formula; system; method; remark; ΔE_rel at q = -2, initial geometry q = -1 [eV]; Huang–Rhys factor for lattice relaxation after the charge-state change -1 → -2, evaluated in charge state -2
monoclinic HfO2; fluorine–calcium complex (F_i–Ca_Hf), total magnetic moment 0 μB for q = -1 and 1 μB for q = -2; DD-r²SCAN; "the same atoms are lower as another defect; a lower electronic state was found; it has rearranged away from the named sites; one charge is never the lowest (negative U); from an extrapolated curve; such values missed their lab check"; 4.39; 120